DFT results

In₂GaN₃ in P-3m1, trigonal, +2.25% biaxial strain parallel to (10-10) by PW91 → lowest optical phonon frequency at Γ (imaginary shown as negative) -175.3 cm⁻¹
Rb₆InAlO₆ in Cm, monoclinic by SevenNet-l3i5 (machine-learned potential) → lowest optical phonon frequency at Γ (imaginary shown as negative) 27.50 cm⁻¹
In₃GaN₂As₂ in P-4m2, tetragonal by DFT-PBEsol → lowest optical phonon frequency at Γ (imaginary shown as negative) 26.85 cm⁻¹
PbGe₃ in P3m1, trigonal by rSCAN → lowest optical phonon frequency at Γ (imaginary shown as negative) 34.78 cm⁻¹
ordered Mo₀.₅W₀.₅Te₂, nanosheet, biaxially strained in plane by -1.5% by Stillinger-Weber (force field) → lowest optical phonon frequency at Γ (imaginary shown as negative) 88.05 cm⁻¹
Ca₂Sc₂CAs₂ in P-6m2, hexagonal, uniaxial strain ε = +2.4% along [0001] by DFT-r2SCAN → lowest optical phonon frequency at Γ (imaginary shown as negative) 75.03 cm⁻¹
hafnium ditelluride in P-3m1, trigonal, under uniaxial strain of -4.5% in the [1-100] direction, other dimensions fixed by r²SCAN+rVV10 → lowest optical phonon frequency at Γ (imaginary shown as negative) 98.43 cm⁻¹
silver metaphosphate in R3m, rhombohedral by SevenNet-l3i5 (machine-learned potential) → lowest optical phonon frequency at Γ (imaginary shown as negative) -143.4 cm⁻¹
RbYOTe in Pmm2, orthorhombic by DFT-PBEsol → lowest optical phonon frequency at Γ (imaginary shown as negative) 49.55 cm⁻¹
B2 CoFe in Pm-3m, -3% uniaxial strain along [110], other dimensions held by MEAM (force field) → lowest optical phonon frequency at Γ (imaginary shown as negative) 281.3 cm⁻¹
NbSeTe, sheet by DFT-PBEsol → lowest optical phonon frequency at Γ (imaginary shown as negative) 105.8 cm⁻¹
Mo₃Mn₃IrPd in Pm, monoclinic by PET-OMat-S (machine-learned potential) → lowest optical phonon frequency at Γ (imaginary shown as negative) 84.89 cm⁻¹